First-principles data

At the r²SCAN ΔSCF on r²SCAN+rVV10 geometries level, a surface Ir atom (bonded to O and 9 Ir, and to B of the adsorbate; 1.1 Å below the adsorbate-free surface's top heavy atom) beside intact adsorbed BH3 on Ir(111) with one fcc-bound O atom per four top-layer Ir atoms (2×2 periodicity) (areal coverage of 0.98 per square nanometer) (remark: its lab check passed, but had no case like this; at best metastable, as a reacted form is lower) shows a BE(Ir 4f7/2) relative to the Fermi edge with single-line experimental calibration of 60.88 eV, an Ir 4f7/2 relative binding energy (substrate line set to zero) of 0.07 eV, an initial-state component of the Ir 4f7/2 binding energy shift with respect to the substrate line of -0.12 eV and an Ir 4f7/2 final-state shift vs. the substrate line of 0.19 eV.